We ran DFT-HSE06 on boron on the germanium site in quartz-type germanium(IV) oxide (remark: the carriers may be the host's own; a charge may not be stable; the host's gap may be too narrow; not checked against measurements) and found that its transition level above valence band (+1/0) is 0.80 eV and its transition level below conduction band (+1/0) is 5.04 eV.
When hydrogen on the oxygen site in monoclinic zirconium(IV) oxide (No. 14) (on the 4e site with 3 Zr + 1 O neighbours at a mean 2.21 Å) is calculated with DD-RSH-CAM (remark: this method missed its lab check), the transition level above valence band (+1/0) is 5.60 eV, the transition level below conduction band (+1/0) is 0.69 eV, the transition level above valence band (0/-1) is 5.84 eV and the transition level below conduction band (0/-1) is 0.44 eV.